Q: What does r²SCAN give for Co diffusion along the coincidence interface of Ru(0001) with β-Si3N4(0001) (matched at 25:3 surface cells, rotated by 30°, Si3N4 strained by 2.6% and 2.6%) (remark: this method missed its lab check; an idealized interface)?
A: The energy of the substitutional Co above the most stable state of Co there is 0.00 eV, the energy of the pair of substitutional Co and a vacancy on Ru sites above the most stable state of Co there is 1.11 eV and the energy of the Co interstitial or interstitialcy above the most stable state of Co there is 0.99 eV.

Task: estimate the r²SCAN result for Co diffusing along a symmetric Σ5 (310)[001] tilt boundary in BCC niobium (remark: this method missed its lab check; metastable, as the host can rebuild around the defect).
Answer: energy of the substitutional Co above the most stable state of Co there 0.19 eV and energy of the Co interstitial or interstitialcy above the most stable state of Co there 0.00 eV